Calculations on an O atom (bonded to 4 In; 3.85 Å from the defect) at interstitial H (charge -1; as a hydroxyl; nearest metals In at 2.5 Å, In at 2.5 Å, In at 2.6 Å, In at 2.8 Å and In at 2.8 Å) in glassy In2O3 with DFT-r2SCAN (remark: not checked against measurements; a learned potential made the glass; it may ionize in a larger cell; metals trap two of the electrons, and in HSE06 such forms are almost never as stable as charge +1; includes a lasting rearrangement of the glass; without the cell's charged background, about 0.2 eV higher per unit of positive charge; with the core hole its sign may differ) yield an initial-state contribution to the O 1s binding energy shift from the average over O atoms in the defect-free film of 0.32 eV and a defect-induced initial-state shift in the O 1s binding energy of the same atom of 0.11 eV.
Calculations on an O atom (bonded to 1 Ga and 2 Zn; to 2 Ga and 2 Zn without the defect; 2.00 Å from the defect) at an O vacancy holding one H (charge +1; as H on metal; the missing O was bonded to 1 In, 1 Ga and 2 Zn; nearest metals Ga at 2.0 Å, Zn at 2.2 Å, Zn at 2.4 Å, In at 3.0 Å and Ga at 3.1 Å) in glassy InGaZnO4 with DFT-r2SCAN (remark: not checked against measurements; a learned potential made the glass; without the cell's charged background, about 0.2 eV higher per unit of positive charge; with the core hole its sign may differ) yield an initial-state contribution to the O 1s binding energy shift from the average over O atoms in the defect-free film of -0.35 eV and a defect-induced initial-state shift in the O 1s binding energy of the same atom of -0.19 eV.
With DFT-r2SCAN, we obtain for an O atom (bonded to 2 In and 2 Zn; 3.97 Å from the defect) at interstitial H (charge +1; as a hydroxyl; nearest metals Ga at 2.4 Å, Zn at 2.5 Å, Zn at 2.6 Å, Zn at 3.1 Å and Ga at 3.2 Å) in a-In–Ga–Zn–O with cation ratio In:Ga:Zn = 5:1:3 (remark: not checked against measurements; a learned potential made the glass; includes a lasting rearrangement of the glass; without the cell's charged background, about 0.2 eV higher per unit of positive charge; with the core hole its sign may differ) an initial-state contribution to the O 1s binding energy shift from the average over O atoms in the defect-free film of 0.05 eV and a defect-induced initial-state shift in the O 1s binding energy of the same atom of 0.05 eV.
With DFT-r2SCAN, we obtain for an O atom (bonded to 3 In; 3.46 Å from the defect) at an O vacancy holding two H (charge 0; as two H on metals; the missing O was bonded to 4 In; nearest metals In at 2.2 Å, In at 2.2 Å, In at 2.2 Å, In at 2.3 Å and In at 3.7 Å) in amorphous In-Ga-Zn oxide (In:Ga:Zn = 4:1:1) (remark: not checked against measurements; a learned potential made the glass; includes a lasting rearrangement of the glass; with the core hole its sign may differ) an initial-state contribution to the O 1s binding energy shift from the average over O atoms in the defect-free film of -0.66 eV and a defect-induced initial-state shift in the O 1s binding energy of the same atom of -0.22 eV.
With DFT-r2SCAN, we obtain for an O atom (bonded to 3 In and 1 Ga; 3.31 Å from the defect) at an O vacancy holding two H (charge +2; as one H on metal and a hydroxyl; the missing O was bonded to 3 In and 1 Zn; nearest metals Zn at 1.9 Å, In at 2.0 Å, In at 2.3 Å, In at 2.9 Å and Zn at 3.7 Å) in a-In–Ga–Zn–O with cation ratio In:Ga:Zn = 1:1:2 (remark: not checked against measurements; a learned potential made the glass; without the cell's charged background, about 0.2 eV higher per unit of positive charge; with the core hole its sign may differ) an initial-state contribution to the O 1s binding energy shift from the average over O atoms in the defect-free film of 0.62 eV and a defect-induced initial-state shift in the O 1s binding energy of the same atom of -0.09 eV.
With DFT-r2SCAN, we obtain for an O atom (bonded to 2 In and 1 Ga; 3.41 Å from the defect) at an O vacancy holding one H (charge -1; as H on metal; the missing O was bonded to 1 In and 2 Ga; nearest metals In at 1.5 Å, Ga at 1.7 Å, Ga at 2.7 Å, Ga at 3.5 Å and In at 3.7 Å) in amorphous indium gallium oxide with an atomic In:Ga ratio of 1:1 (remark: not checked against measurements; a learned potential made the glass; metals trap two of the electrons, and in HSE06 such forms are almost never as stable as charge +1; without the cell's charged background, about 0.2 eV higher per unit of positive charge; with the core hole its sign may differ) an initial-state contribution to the O 1s binding energy shift from the average over O atoms in the defect-free film of -0.42 eV and a defect-induced initial-state shift in the O 1s binding energy of the same atom of 0.13 eV.
Calculations on an O atom (bonded to 2 In and 2 Zn; 3.78 Å from the defect) at interstitial H (charge -1; as a hydroxyl; nearest metals Zn at 2.3 Å, Ga at 2.3 Å, Zn at 2.6 Å, Zn at 2.7 Å and In at 2.7 Å) in amorphous In-Ga-Zn oxide (In:Ga:Zn = 4:2:3) with DFT-r2SCAN (remark: not checked against measurements; a learned potential made the glass; metals trap two of the electrons, and in HSE06 such forms are almost never as stable as charge +1; without the cell's charged background, about 0.2 eV higher per unit of positive charge; with the core hole its sign may differ) yield an initial-state contribution to the O 1s binding energy shift from the average over O atoms in the defect-free film of -0.08 eV and a defect-induced initial-state shift in the O 1s binding energy of the same atom of -0.23 eV.
With DFT-r2SCAN, we obtain for an O atom (bonded to 1 In and 2 Ga; 2.54 Å from the defect) at interstitial H (charge -1; as H on metal; nearest metals In at 1.9 Å, Ga at 2.4 Å, In at 2.6 Å, Ga at 2.9 Å and In at 3.0 Å) in amorphous In-Ga oxide (In:Ga = 2:1) (remark: not checked against measurements; a learned potential made the glass; usually not the lowest form at this charge; without the cell's charged background, about 0.2 eV higher per unit of positive charge; with the core hole its sign may differ) an initial-state contribution to the O 1s binding energy shift from the average over O atoms in the defect-free film of -0.28 eV and a defect-induced initial-state shift in the O 1s binding energy of the same atom of -0.11 eV.
With DFT-r2SCAN, we obtain for an O atom (bonded to 3 In and 1 Zn; 3.38 Å from the defect) at interstitial H (charge -1; as a hydroxyl; nearest metals Zn at 2.2 Å, In at 2.4 Å, In at 2.6 Å, In at 2.7 Å and Ga at 3.0 Å) in a-In–Ga–Zn–O with cation ratio In:Ga:Zn = 3:1:2 (remark: not checked against measurements; a learned potential made the glass; metals trap two of the electrons, and in HSE06 such forms are almost never as stable as charge +1; without the cell's charged background, about 0.2 eV higher per unit of positive charge; with the core hole its sign may differ) an initial-state contribution to the O 1s binding energy shift from the average over O atoms in the defect-free film of -0.22 eV and a defect-induced initial-state shift in the O 1s binding energy of the same atom of -0.17 eV.
With DFT-r2SCAN, we obtain for an O atom (bonded to 3 In and 1 Zn; 3.51 Å from the defect) at interstitial H (charge -1; as a hydroxyl; nearest metals Zn at 2.7 Å, In at 2.7 Å, In at 2.8 Å, Zn at 2.8 Å and In at 3.0 Å) in amorphous indium zinc oxide with an atomic In:Zn ratio of 1:1 (remark: not checked against measurements; a learned potential made the glass; it may ionize in a larger cell; metals trap two of the electrons, and in HSE06 such forms are almost never as stable as charge +1; includes a lasting rearrangement of the glass; without the cell's charged background, about 0.2 eV higher per unit of positive charge; with the core hole its sign may differ) an initial-state contribution to the O 1s binding energy shift from the average over O atoms in the defect-free film of -0.49 eV and a defect-induced initial-state shift in the O 1s binding energy of the same atom of -0.22 eV.
With DFT-r2SCAN, we obtain for an O atom (bonded to 2 In and 1 Ga; 3.18 Å from the defect) at an O vacancy (charge 0; the missing O was bonded to 2 Ga and 1 Zn; nearest metals Ga at 1.4 Å, Ga at 1.5 Å, Zn at 2.1 Å, Ga at 2.8 Å and Ga at 3.7 Å) in a-In–Ga–Zn–O with cation ratio In:Ga:Zn = 2:1:1 (remark: not checked against measurements; a learned potential made the glass; with the core hole its sign may differ) an initial-state contribution to the O 1s binding energy shift from the average over O atoms in the defect-free film of -0.25 eV and a defect-induced initial-state shift in the O 1s binding energy of the same atom of -0.27 eV.
Calculations on an O atom (bonded to 1 In, 1 Ga and 1 Zn; 3.82 Å from the defect) at interstitial H (charge +1; as a hydroxyl; nearest metals Ga at 2.4 Å, Zn at 2.5 Å, Zn at 2.8 Å, Zn at 2.9 Å and Zn at 2.9 Å) in a-In–Ga–Zn–O with cation ratio In:Ga:Zn = 1:3:2 with DFT-r2SCAN (remark: not checked against measurements; a learned potential made the glass; without the cell's charged background, about 0.2 eV higher per unit of positive charge; with the core hole its sign may differ) yield an initial-state contribution to the O 1s binding energy shift from the average over O atoms in the defect-free film of 0.13 eV and a defect-induced initial-state shift in the O 1s binding energy of the same atom of -0.06 eV.